Simulation summary

When NH2 adsorbed on the hydroxylated monoclinic ZrO2 (-111) surface (4.5 bridging OH/nm²) (not dissociated, surface concentration 0.75E14 cm-2) is calculated with HSE06-D3//r2SCAN+rVV10 (remark: not checked against measurements), the adsorption energy (negative if bound) is -1.00 eV.

When trisilylamine adsorbed on bare α-quartz SiO2(0001), closed by siloxane bridges (not dissociated, surface concentration 0.70E14 cm-2) is calculated with rev-vdW-DF2//r2SCAN+rVV10 (remark: not checked against measurements), the adsorption energy (negative if bound) is -0.41 eV.

When ZnEt2 adsorbed on a free monolayer of WS2 (coverage 0.72 per nm², intact) is calculated with rev-vdW-DF2//r2SCAN+rVV10 (remark: not checked against measurements), the adsorption energy (negative if bound) is -0.47 eV.

We ran rev-vdW-DF2 on AlCl2F/Al3Ti(110) (Al-terminated) (remark: this method missed its lab check) and found that its adsorption energy E_ads (negative = bound) is -2.13 eV and its formation energy referenced to solid Al and gas-phase HCl, HF and H2 is -5.38 eV.

We ran HSE06-D3//r2SCAN+rVV10 on HfCp(NMe2)3 adsorbed on Si(110), with one H on each top Si atom (not dissociated, surface concentration 0.80E14 cm-2) (remark: not checked against measurements) and found that its adsorption energy (negative if bound) is -0.73 eV.

When EtCpH on Ru(10-15) (EtCpH: 1-ethylcyclopentadiene) is calculated with optB88-vdW//rev-vdW-DF2 (remark: the same calculation in rev-vdW-DF2 missed its lab check), the adsorption energy E_ads (negative = bound) is -2.96 eV and the E_f (vs. CH4(g), H2(g)) is 4.12 eV.

We ran ωB97M-V//r2SCAN+rVV10 on MoO2Cl2 adsorbed on hydroxylated wurtzite ZnO(10-10), with 3.0 terminal OH, 3.0 bridging OH and 3.0 H2O per nm² (not dissociated, surface concentration 0.75E14 cm-2) (remark: not checked against measurements; at best metastable, as a reacted form is lower in r2SCAN+rVV10; a bond of the surface opens) and found that its adsorption energy (negative if bound) is -1.31 eV.

When clean In0.5Ga0.5As(110) with adsorbed HF (not dissociated, surface concentration 0.69E14 cm-2) is calculated with HSE06-D3//r2SCAN+rVV10 (remark: the same calculation in r2SCAN+rVV10 missed its lab check; the alloy is an ordered stand-in), the adsorption energy (negative if bound) is -0.55 eV.